Calculated properties

Calculations on Sr$_{2}$GeO$_{4}$ in I4/mmm with r2SCAN yield a total magnetic moment per atom of 0.0 Bohr magnetons per atom.
Calculations on MoMnLiO$_{4}$F in Cc with r²SCAN+U yield a cell volume per atom of 14 Å³ per atom.
Calculations on AlHfVO6 in P21/c with r2SCAN yield a cell volume per atom of 13 Å³ per atom.
Calculations on PtAlNbO6 in Pnc2 with r2SCAN yield a heat of formation of -2.2 eV atom⁻¹.
Calculations on In$_{5}$Gd$_{3}$O$_{12}$ in R-3 with r2SCAN yield a shear modulus μ of 55 GPa and an elastic modulus (E) of 147 GPa.
Calculations on Co$_{2}$B$_{2}$O$_{3}$Se$_{3}$ in P1 with r²SCAN+rVV10 yield a highest magnetic moment on any atom of 1.85 Bohr magnetons, a magnetization of 0.00 T, an abs((N_↑ − N_↓)/(N_↑ + N_↓)) at E$_{F}$ of 19 % and an energy by which FM order is favored over the best competing order of -44 meV per magnetic atom.
With a learned potential, at 300 K with vibrations, on a structure that the potential relaxed and DFT didn't, we obtain for Al$_{2}$MnBeO$_{6}$ in Pnma a mean atomic volume at T = 300 K from a machine-learned force field with lattice vibrations of 8.48 Å³ per atom.
With r2SCAN, we obtain for HfFe2Co2Al8 in C2/m a shear modulus μ of 98 GPa and an elastic modulus (E) of 238 GPa.
With diffusion Monte Carlo on cohesion (with LDA's fixed nodes), we obtain for Be$_{4}$SiN$_{4}$ in Pmm2 a DMC cohesive energy of 5.41 eV atom⁻¹.
Calculations on PdV$_{5}$Sb$_{3}$ in P6$_{3}$/mcm with r2SCAN (remark: the magnetic order is undecided) yield a highest magnetic moment on any atom of 2.31 Bohr magnetons, a magnetization of 0.34 T and an abs((N_↑ − N_↓)/(N_↑ + N_↓)) at E$_{F}$ of 37 %.
With r2SCAN, we obtain for CuIr$_{2}$Fe in R-3m a highest magnetic moment on any atom of 3.08 Bohr magnetons, a magnetization of 0.00 T, an abs((N_↑ − N_↓)/(N_↑ + N_↓)) at E$_{F}$ of 0.00 % and an energy by which FM order is favored over the best competing order of -24 meV per magnetic atom.
With r²SCAN+U, we obtain for MoFe$_{2}$O$_{6}$ in P6$_{3}$/mmc a volumetric mass density of 4.07 g/cc and a formation energy with respect to competing phases of 125 meV/atom.
With PBEsol+DMFT at 600 K with a fixed double counting, we obtain for Sr2CoRh in R3m (double counting: fixed, bands: pbesol, kelvin: 600) a minimum of the magnetic-ion character at the VBM and at the CBM (DMFT, 0 if gapless or if the gap is set by a wide band) of 0.00 %.
Calculations on ZnMn$_{3}$ in Pmmn with r2SCAN yield a bulk modulus of 86 GPa.
With r2SCAN, we obtain for ZrMn2Be3 in P6/mmm a cell volume per atom of 13 Å³ per atom.
Calculations on CuBa$_{5}$C$_{2}$O$_{2}$ in Pm with r2SCAN (remark: the magnetic order is undecided) yield a total magnetic moment per atom of 0.0 Bohr magnetons per atom.